Simulation summary

- Ge<sub>3</sub>Lu (Cmcm, #63): HSE06 hybrid DFT density of states within about 0.2 eV of the Fermi level 0.264 states/eV per atom
- CoGa<sub>4</sub>RhSc<sub>2</sub> (Amm2, #38): r2SCAN meta-GGA formation energy -0.67 eV/atom